Computed values

When ordered GaTe₀.₂₅Se₀.₇₅ [P3m1] is calculated with rev-vdW-DF2 (remark: doubtful: it includes the strain energy of another functional's geometry), the E_f is -0.48 eV/atom. We ran r²SCAN+D4 on BiSbSTe₂ [R3m] (biaxially strained by -2% in the (0001) plane) and found that its mean atomic volume is 30.2 Å^3/atom.